DFT results

LDA run on CdZn₂HgSTe₃ (space group Amm2, #38) finished: energy of mixing from CdHg3STe3 and CdZn3STe3 in the Amm2 structure = 10.29 meV/atom